DFT results

## CdSb-type zinc monoantimonide (010) surface, thickness t = 7.7 Å
WC results
remark: doubtful: it includes the strain energy of another functional's geometry
surface energy per unit area: 0.49 J/m^2

## tetragonal scheelite bismuth orthovanadate (001) surface, thickness t = 5.8 Å
DFT-PBEsol results
electron affinity: 4.61 eV